First-principles data

When orthorhombic KMgMoF6 (space group Imma, No. 74) is calculated with r²SCAN+U, the quadrupole coupling size (Mg) is 9.47 MHz, the highest NQR line (Mg) is 2.83 MHz, the field gradient Vzz (Mo) is -4.76 ×10²¹ V/m², the field gradient's asymmetry (Mo) is 0.73, the quadrupole coupling size (Mo) is 2.53 MHz and the highest NQR line (Mo) is 0.701 MHz.